Calculated properties

| Crystal | Symmetry | Method | Remark | Formation energy referenced to the Pnma phases of NiGe and NiSi [meV/atom] |
|---|---|---|---|---|
| Ni4Si3Ge | Pm, monoclinic | r2SCAN | doubtful: it includes the strain energy of another functional's geometry | 9.017 |